First-principles data

According to r2SCAN meta-GGA, a (107)-oriented surface of Pr₃Ni₄As₄ (Immm) has an adsorption energy of CH3 by r2SCAN of 0.06 eV.